[DFT (r2SCAN)] rhombohedral BaTiO₃ (space group R3m, #160), Sr at the Ti position (Sr(Ti)): Sr–O nearest-neighbour bond length for charge -1 = 2.28 Å, off-center distance of the Sr dopant, charge state -1 = 0.08 Å, Sr–O nearest-neighbour bond length for charge -2 = 2.27 Å, off-center distance of the Sr dopant, charge state -2 = 0.10 Å
[hybrid DFT (HSE06)] ferroelectric orthorhombic ZrO₂, Sr at the Zr position (Sr(Zr)) (remark: this charge state isn't settled): Sr–O nearest-neighbour bond length for charge -2 = 2.27 Å, off-center distance of the Sr dopant, charge state -2 = 0.10 Å
[hybrid DFT (HSE06)] α-quartz SiO2 (space group P3221), Sr on Si's site (remark: this charge state isn't settled): Sr–O nearest-neighbour bond length for charge 0 = 2.27 Å, off-center distance of the Sr dopant, charge state 0 = 1.54 Å, Sr–O nearest-neighbour bond length for charge -2 = 2.24 Å, off-center distance of the Sr dopant, charge state -2 = 0.33 Å
[hybrid DFT (HSE06)] hexagonal La₂O₃ (space group P3̄m1, #164), Sr at the La position (Sr(La)): Sr–O nearest-neighbour bond length for charge +1 = 2.36 Å, off-center distance of the Sr dopant, charge state +1 = 0.30 Å, Sr–O nearest-neighbour bond length for charge -1 = 2.43 Å, off-center distance of the Sr dopant, charge state -1 = 0.01 Å
[DFT (r2SCAN)] Cu2O (space group Pn-3m), Sr on Cu's site: Sr–O nearest-neighbour bond length for charge +1 = 2.34 Å, off-center distance of the Sr dopant, charge state +1 = 0.82 Å
[hybrid DFT (HSE06)] B-Ta₂O₅, Sr at the Ta position (Sr(Ta)): Sr–O nearest-neighbour bond length for charge +3 = 2.29 Å, off-center distance of the Sr dopant, charge state +3 = 0.42 Å, Sr–O nearest-neighbour bond length for charge +1 = 2.27 Å, off-center distance of the Sr dopant, charge state +1 = 0.44 Å, Sr–O nearest-neighbour bond length for charge -1 = 2.30 Å, off-center distance of the Sr dopant, charge state -1 = 0.46 Å